Compound  Symmetry  Method  Result
Y5Zr  Cmmm  DFT-r2SCAN  distance between nearest yttrium atoms 3.44 Å; NN Y–Zr separation 3.44 Å
rubidium lithium lutetium fluoride (Rb₂LiLuF₆)  Fm3̄m  DFT-r2SCAN  NN Li–F separation 2.10 Å; NN Lu–F separation 2.13 Å; NN Rb–F separation 2.99 Å